Q: What does LDA give for the (11-20) surface of BaNbRhO6 (P312) (5.3 Å film)?
A: The ionization potential is 5.6 eV.

Q: What does PET-MAD-S 1.6 (machine-learned potential) give for orthorhombic Mo11 V1 (Immm)?
A: The B_0 is 174 GPa.

Q: What does HSE give for neutral Ne in an interstitial position in tetragonal K1 Se2 Tl1 (I4/mcm) (32-atom supercell, referenced to the pure elements) (remark: doubtful: it includes the strain energy of another functional's geometry)?
A: The defect formation energy is 1.3 eV.

Task: estimate the GGA-PBEsol result for monoclinic Br1 Cs1 F2 Sn1 (Cm) (remark: without LO-TO splitting).
Answer: highest Γ-point phonon frequency 388 cm⁻¹

Q: What does rVV10 give for Sn replacing Mg (next to 2 Au, 4 Mg and 6 Pt) in monoclinic Au1 Mg6 Pt5 (P2/m) (sublattice concentration 1/12)?
A: The density of states within about 0.4 eV of the Fermi energy is 0.280 states/eV per atom.

Task: estimate the r²SCAN result for a neutral Sc interstitial in Sc2S3 (R-3) (30-atom cell, S-rich).
Answer: defect formation energy 3.6 eV

Task: estimate the GGA-PBEsol result for trigonal Au2 In2 Sn1 (P-3m1).
Answer: lowest zone-center optical phonon frequency (negative if imaginary) 40.09 cm⁻¹

Task: estimate the r²SCAN result for Zn replacing In in cubic Cl6 Fr2 In1 Li1 (Fm-3m) (sublattice concentration 1/4).
Answer: net magnetic moment of the simulation cell (spin only) 1 Bohr magnetons and largest local magnetic moment (spin contribution) 0.117 Bohr magnetons

Task: estimate the GGA-PBEsol result for cubic Al1 Cu1 Pt1 Zr1 (F-43m).
Answer: density of states within about 0.2 eV of the Fermi energy 0.368 states/eV per atom, ⟨v_F⟩ 3.685 10⁵ m/s, Voigt–Reuss–Hill shear modulus 30.10 GPa, VRH Young's modulus 85.25 GPa, C11 193.7 GPa and C12 156.8 GPa

Task: estimate the r²SCAN result for a neutral La vacancy defect in a sheet of I1 La1 Tl1 (calculated in a cell of 24 atoms).
Answer: height difference Δz between the highest and lowest atoms 8.346 angstrom, mean radial shift ⟨Δr⟩ of the defect's first neighbours (negative if inward) -0.059 angstrom and largest displacement of a host atom 0.178 angstrom

Task: estimate the r²SCAN result for cubic Laves phase NbCo2.
Answer: cell length a 6.674 angstrom, mass per unit volume 9.417 g/cm^3, average distance from each atom to its closest neighbor 2.496 angstrom and mean nearest-neighbour (NN) distance of niobium for a coordination number of 16 2.798 angstrom
In experiments on NbCo2 (Fd-3m), a = 6.758 Å (C15 Cu2Mg type).

Task: estimate the GGA-PBEsol result for Sb replacing S (next to 3 Cu and 1 Ge) in orthorhombic copper germanium sulphide (Imm2) (sublattice concentration 1/15).
Answer: density of states within about 0.4 eV of the Fermi energy 0.229 states/eV per atom

Q: What does r2SCAN+rVV10 give for tetragonal Co1 Fe5 Ni4 (P4/m) (remark: doubtful: it includes the strain energy of another functional's geometry)?
A: The formation energy is -0.1 eV atom⁻¹.

Task: estimate the PBEsol+DMFT result for V8O (P42/mnm).
Answer: largest screened d-shell local moment in the paramagnetic phase 0.222 Bohr magnetons, maximum instantaneous local moment of a d shell 1.912 Bohr magnetons and m*/m_band 1.348

Q: What does r²SCAN give for tetragonal Al2 Co4 Sc1 Zr1 (P4/mmm)?
A: The magnetic moment per atom is 0.3 μB per atom.

Task: estimate the r²SCAN result for orthorhombic ordered Si0.5Ge0.375Sn0.125 (Amm2).
Answer: cell length a 4.002 angstrom, cell parameter along the b axis 8.033 angstrom and unit-cell edge length c 11.34 angstrom

Q: What does GGA-PBEsol give for rhombohedral B1 Cd2 Cl2 Cs1 O3 (R32)?
A: The Voigt–Reuss–Hill shear modulus is 8.15 GPa, the VRH Young's modulus is 22.00 GPa, the C11 is 57.76 GPa, the C12 is 25.47 GPa, the C13 is 16.51 GPa and the C33 is 21.00 GPa.

Task: estimate the SCAN+rVV10 result for trigonal C1 F2 N2 Sr2 (P-3m1).
Answer: theoretical band gap 3.9 eV

Q: What does MS-B86bl give for Bi replacing Se (next to 4 Zn) in trigonal ordered Hg0.25Zn0.75Se0.5Te0.5 (P3m1) (sublattice concentration 1/8) (remark: doubtful: it includes the strain energy of another functional's geometry)?
A: The substitution energy is 2.1 eV.

Task: estimate the HISS result for tetragonal Br2 Cl4 Rb2 Sn1 (I4/mmm).
Answer: conduction-band effective mass 0.48 mₑ

Q: What does PET-OMat-S (machine-learned potential) give for Hf2Mn3Fe (P63/mmc) (remark: without LO-TO splitting)?
A: The highest Γ-point phonon frequency is 306 cm⁻¹.

Q: What does GGA-PBEsol give for a neutral Te interstitial in triclinic Ag1 In1 Mn1 Te3 (P1) (calculated in a cell of 36 atoms)?
A: The net magnetic moment of the simulation cell (spin only) is 0.000 Bohr magnetons and the largest local magnetic moment (spin contribution) is 4.142 Bohr magnetons.

Task: estimate the r2SCAN+D4 result for a neutral As vacancy defect (site 4 of 5) in rhombohedral As5 Ga3 In4 P2 (R3m) (calculated in a cell of 42 atoms) (remark: doubtful: the moment doesn't fit the electron count, so bands are partly filled on this k-mesh).
Answer: net magnetic moment of the simulation cell (spin only) 0.875 Bohr magnetons and largest local magnetic moment (spin contribution) 0.091 Bohr magnetons

Q: What does r²SCAN give for a (110)-oriented surface of half-Heusler TiRhSb (8.6 Å thick)?
A: The surface energy γ is 1.7 J m-2.